When the reactant complex of the gas-phase ligand exchange CuCl + Al(N(CH3)2)3 → Cu(N(CH3)2) + Al(N(CH3)2)2Cl (singlet) is calculated with ωB97M-V//ωB97X-D3(BJ) (remark: not checked against measurements), the enthalpy relative to the separated reactants at 298 K is -161.3 kJ/mol.
We ran ωB97M-V//ωB97X-D3(BJ) on the reactant complex of the gas-phase ligand exchange Ni(acac)2 + AlCl3 → Ni(acac)Cl + Al(acac)Cl2 (triplet; acac: acetylacetonate) (remark: not checked against measurements; a ground state's spin is unsure) and found that its enthalpy relative to the separated reactants at 298 K is -172.6 kJ/mol.
We ran ωB97M-V//ωB97X-D3(BJ) on the reactant complex of the gas-phase ligand exchange RuCp2 + AlCl3 → RuCpCl + AlCpCl2 (singlet state) (remark: not checked against measurements) and found that its enthalpy relative to the separated reactants at 298 K is -62.4 kJ/mol.
We ran PBE0-D3(BJ)//ωB97X-D3(BJ) on the prereaction complex for gas-phase formation of Mo(HCOO)Cl$_{4}$ and HCl from MoCl$_{5}$ and HCOOH by protonolysis (spin multiplicity 2) (remark: not checked against measurements) and found that its enthalpy relative to the separated reactants at 298 K is -69.9 kJ/mol.
When the gas-phase adduct of MoBr$_{4}$ with NH$_{3}$ preceding oxidative addition to form MoH(NH$_{2}$)Br$_{4}$ (spin triplet) is calculated with ωB97M-V//ωB97X-D3(BJ) (remark: not checked against measurements), the enthalpy relative to the separated reactants at 298 K is -105.2 kJ/mol.
When the post-reaction complex in the gas-phase reaction of CH$_{3}$CH$_{2}$SH with SiF(OSiH$_{3}$)$_{3}$ to give HF and Si(OSiH$_{3}$)$_{3}$(SCH$_{2}$CH$_{3}$) (singlet; second reactant: a molecular model of a fluoride; surface modeled: silica) is calculated with ωB97M-V//ωB97X-D3(BJ) (remark: not checked against measurements), the enthalpy relative to the separated reactants at 298 K is 63.0 kJ/mol.
When the InHF$_{2}$···AlH$_{2}$F product complex formed by gas-phase ligand exchange between InF$_{3}$ and AlH$_{3}$ (singlet state) is calculated with PBE0-D3(BJ)//ωB97X-D3(BJ) (remark: not checked against measurements), the enthalpy relative to the separated reactants at 298 K is -375.5 kJ/mol.
When the reactant complex of the gas-phase protolysis Pt(CH3)2(cod) + HCl → Pt(CH3)(cod)Cl + CH4 (singlet; cod: 1,5-cyclooctadiene) is calculated with PBE0-D3(BJ)//ωB97X-D3(BJ) (remark: not checked against measurements), the enthalpy relative to the separated reactants at 298 K is -31.9 kJ/mol.
When the reactant complex of the gas-phase reaction Hf(CH3)2Cp2 + HOSiH2OSiH2OH → Hf(OSiH2OSiH2OH)(CH3)Cp2 + CH4 (singlet; second reactant: a molecular model of a pair of neighbouring silanols; surface modeled: silica) is calculated with PW6B95-D3(BJ)//ωB97X-D3(BJ) (remark: not checked against measurements), the enthalpy relative to the separated reactants at 298 K is -29.1 kJ/mol.
When the prereaction complex for gas-phase formation of In(NH$_{2}$NH)(CH$_{3}$)$_{2}$ and CH$_{4}$ from In(CH$_{3}$)$_{3}$ and N$_{2}$H$_{4}$ by protonolysis (singlet state) is calculated with PW6B95-D3(BJ)//ωB97X-D3(BJ) (remark: not checked against measurements), the enthalpy relative to the separated reactants at 298 K is -59.6 kJ/mol.
When the product complex of the gas-phase reaction Si(CH3)3(OCH3) + Si(OH)2(OSiH3)2 → Si(CH3)3(OSi(OH)(OSiH3)2) + CH3OH (singlet; second reactant: a molecular model of a geminal silanol; surface modeled: silica) is calculated with PBE0-D3(BJ)//ωB97X-D3(BJ) (remark: not checked against measurements), the enthalpy relative to the separated reactants at 298 K is -60.8 kJ/mol.
We ran PW6B95-D3(BJ)//ωB97X-D3(BJ) on the post-reaction complex in the gas-phase reaction of MoO$_{2}$Br$_{2}$ with SiH(NH$_{2}$)$_{3}$ to give MoH(O)$_{2}$Br and SiBr(NH$_{2}$)$_{3}$ (singlet; second reactant: a molecular model of a hydride on nitride; surface modeled: silicon nitride) (remark: not checked against measurements) and found that its enthalpy relative to the separated reactants at 298 K is -79.9 kJ/mol.
We ran PBE0-D3(BJ)//ωB97X-D3(BJ) on the Nb(C$_{2}$H$_{5}$)Br$_{4}$···Zn(C$_{2}$H$_{5}$)Br product complex formed by gas-phase ligand exchange between NbBr$_{5}$ and Zn(C$_{2}$H$_{5}$)$_{2}$ (singlet state) (remark: not checked against measurements) and found that its enthalpy relative to the separated reactants at 298 K is -117.8 kJ/mol.
When the reactant complex of the gas-phase oxidative addition Rh(EtCp) + NH3 → RhH(EtCp)(NH2) (spin triplet) is calculated with PW6B95-D3(BJ)//ωB97X-D3(BJ) (remark: not checked against measurements), the enthalpy relative to the separated reactants at 298 K is -97.4 kJ/mol.
We ran PW6B95-D3(BJ)//ωB97X-D3(BJ) on an intermediate of the gas-phase ligand exchange Cu(iPr-amd) + SiH3N(CH3)2 → Cu(N(CH3)2) + SiH3N(C(CH3)(NCH(CH3)2))(CH(CH3)2) (singlet, with both the old and the new bonds; iPr-amd: N,N'-diisopropylacetamidinate) (remark: not checked against measurements) and found that its enthalpy relative to the separated reactants at 298 K is -101.2 kJ/mol.
When the prereaction complex for the ligand exchange Rh(CH$_{2}$CHCH$_{2}$)(CO)$_{2}$(g) + Si$_{2}$H$_{6}$(g) → RhH(CO)$_{2}$(g) + CH$_{2}$CHCH$_{2}$SiH$_{2}$SiH$_{3}$(g) (singlet state) is calculated with PW6B95-D3(BJ)//ωB97X-D3(BJ) (remark: not checked against measurements), the enthalpy relative to the separated reactants at 298 K is -42.8 kJ/mol.
When the reactant complex of the gas-phase abstraction Ni(acac)2 + Cl → Ni(CH3C(O)CHC(CH2)O)(acac) + HCl (quartet; acac: acetylacetonate) is calculated with PBE0-D3(BJ)//ωB97X-D3(BJ) (ωB97X-V for some structures) (remark: not checked against measurements; a ground state's spin is unsure), the enthalpy relative to the separated reactants at 298 K is -114.9 kJ/mol.
We ran r²SCAN-D4//ωB97X-D3(BJ) on the prereaction complex for the ligand exchange BCl$_{3}$(g) + Al(C$_{2}$H$_{5}$)$_{3}$(g) → BCl$_{2}$CH$_{2}$CH$_{3}$(g) + Al(C$_{2}$H$_{5}$)$_{2}$Cl(g) (singlet state) (remark: not checked against measurements) and found that its enthalpy relative to the separated reactants at 298 K is -18.8 kJ/mol.
We ran r²SCAN-D4//ωB97X-D3(BJ) on the prereaction complex for gas-phase formation of Ti(CH$_{3}$O)Cl$_{3}$ and HCl from TiCl$_{4}$ and CH$_{3}$OH by protonolysis (singlet state) (remark: not checked against measurements) and found that its enthalpy relative to the separated reactants at 298 K is -46.9 kJ/mol.
We ran r²SCAN-D4//ωB97X-D3(BJ) on the product complex of the gas-phase ligand exchange Rh(acac)(cod) + Si2H6 → RhH(cod) + CH3C(O)CHC(CH3)OSiH2SiH3 (singlet; acac: acetylacetonate, cod: 1,5-cyclooctadiene) (remark: not checked against measurements) and found that its enthalpy relative to the separated reactants at 298 K is -27.5 kJ/mol.
When the entrance-channel complex of the gas-phase TiCl$_{4}$ + CH$_{3}$ → TiCl$_{3}$ + CH$_{3}$Cl abstraction (spin multiplicity 2) is calculated with PBE0-D3(BJ)//ωB97X-D3(BJ) (remark: not checked against measurements), the enthalpy relative to the separated reactants at 298 K is -5.5 kJ/mol.
When the product complex of the gas-phase abstraction Ru(dmpd)2 + OH → Ru(CH3C(CH2)CHC(CH2)CH2)(dmpd) + H2O (doublet; dmpd: 2,4-dimethylpentadienyl) is calculated with r²SCAN-D4//ωB97X-D3(BJ) (remark: not checked against measurements), the enthalpy relative to the separated reactants at 298 K is -127.3 kJ/mol.
We ran ωB97M-V//ωB97X-D3(BJ) on the prereaction complex for Si(CH$_{3}$)$_{3}$(OCH$_{3}$)(g) + C$_{6}$H$_{5}$OH(g) → Si(CH$_{3}$)$_{3}$(OC$_{6}$H$_{5}$)(g) + CH$_{3}$OH(g) (singlet; second reactant: a molecular model of a phenolic hydroxyl; surface modeled: an oxidised carbon mask, or a resist) (remark: not checked against measurements) and found that its enthalpy relative to the separated reactants at 298 K is -33.8 kJ/mol.
We ran ωB97M-V//ωB97X-D3(BJ) on the pre-reactive complex in the gas-phase insertion reaction of GeH$_{4}$ with SiH$_{2}$ to give GeH$_{3}$SiH$_{3}$ (singlet state) (remark: not checked against measurements) and found that its enthalpy relative to the separated reactants at 298 K is -35.9 kJ/mol.
When the initial complex formed by GaF$_{3}$ and SiH$_{4}$ en route to Ga(SiH$_{3}$)F$_{2}$ and HF via gas-phase silylation (singlet state) is calculated with ωB97M-V//ωB97X-D3(BJ) (remark: not checked against measurements), the enthalpy relative to the separated reactants at 298 K is -30.0 kJ/mol.
We ran ωB97M-V//ωB97X-D3(BJ) on the prereaction complex for the ligand exchange Ta(CH$_{3}$)$_{3}$Cl$_{2}$(g) + AlH$_{3}$(g) → TaH(CH$_{3}$)$_{2}$Cl$_{2}$(g) + AlH$_{2}$(CH$_{3}$)(g) (singlet state) (remark: not checked against measurements) and found that its enthalpy relative to the separated reactants at 298 K is -87.5 kJ/mol.
We ran ωB97M-V//ωB97X-D3(BJ) on the reactant complex of the gas-phase reaction Al(CH3CH(CH3)O)(CH3)2 + Si(OH)(OSiH3)3 → Al(CH3)2(OH) + Si(OSiH3)3(OCH(CH3)2) (singlet; second reactant: a molecular model of a lone silanol; surface modeled: silica) (remark: not checked against measurements) and found that its enthalpy relative to the separated reactants at 298 K is -99.1 kJ/mol.
When the gas-phase adduct of NiCl$_{2}$ with Si$_{2}$H$_{6}$ preceding oxidative addition to form Ni(SiH$_{3}$)$_{2}$Cl$_{2}$ (spin triplet) is calculated with PBE0-D3(BJ)//ωB97X-D3(BJ) (remark: not checked against measurements), the enthalpy relative to the separated reactants at 298 K is -41.3 kJ/mol.
When the Ti(C$_{2}$H$_{5}$)F$_{3}$···Zn(C$_{2}$H$_{5}$)F product complex formed by gas-phase ligand exchange between TiF$_{4}$ and Zn(C$_{2}$H$_{5}$)$_{2}$ (singlet state) is calculated with PBE0-D3(BJ)//ωB97X-D3(BJ) (remark: not checked against measurements), the enthalpy relative to the separated reactants at 298 K is -24.3 kJ/mol.
When the reactant complex of the gas-phase abstraction Ir(MeCp)(cod) + OH → Ir(cyclo[CH2CH2CHCHCH2CHCHCH])(MeCp) + H2O (doublet; cod: 1,5-cyclooctadiene) is calculated with ωB97M-V//ωB97X-D3(BJ) (remark: not checked against measurements), the enthalpy relative to the separated reactants at 298 K is -56.8 kJ/mol.
When the reactant complex of the gas-phase abstraction Ir(acac)(CO)2 + Cl → Ir(CH3C(O)CHC(CH2)O)(CO)2 + HCl (doublet; acac: acetylacetonate) is calculated with PBE0-D3(BJ)//ωB97X-D3(BJ) (remark: not checked against measurements), the enthalpy relative to the separated reactants at 298 K is -160.0 kJ/mol.
When the prereaction complex for CH$_{3}$CH$_{2}$OH(g) + Si(OCH$_{3}$)(OSiH$_{3}$)$_{3}$(g) → CH$_{3}$OH(g) + Si(OSiH$_{3}$)$_{3}$(OCH$_{2}$CH$_{3}$)(g) (singlet; second reactant: a molecular model of a methoxy group; surface modeled: silica) is calculated with ωB97M-V//ωB97X-D3(BJ) (remark: not checked against measurements), the enthalpy relative to the separated reactants at 298 K is -32.7 kJ/mol.